Computed values

crystal	functional	remark	log10(k∞/s⁻¹) at 200 °C	log10(k∞/s⁻¹) at 300 °C	log10(k∞/s⁻¹) at 400 °C
gas-phase reaction Ti(MeCp)(OiPr)3 → Ti(MeCp)(OH)(OiPr)2 + propene	transition-state theory on ωB97M(2)//PBE0-D3(BJ)	not checked against measurements	-14.2	-9.4	-6.0
gas-phase reaction Ag(NMe2) → AgH + MeN=CH2	transition-state theory on ωB97M-V//PBE0-D3(BJ)	not checked against measurements	-2.0	0.8	2.7
gas-phase reaction Ti(NMe2)(OMe)3 → TiH(OMe)3 + MeN=CH2	transition-state theory on ωB97M(2)//PBE0-D3(BJ)	not checked against measurements	-8.6	-4.8	-2.2
gas-phase reaction GaMe2(OMe) → GaHMe2 + HCHO	transition-state theory on ωB97M(2)//PBE0-D3(BJ)	not checked against measurements; the saddle lies below the separated products	-4.1	-1.1	1.0